Calculated properties

crystal optics for second-harmonic generation (r2SCAN+rVV10's bands, shifted to HSE06's gap) gives K₂BaI₄ (space group I4̄2d) (wavelength: 2090) a birefringent walk-off at the best phase-matching orientation for a 2090 nm pump of 0.4 deg, a birefringence at 2090 nm of 0.015 and a short-wavelength phase-matching limit of the SHG output of 930 nm.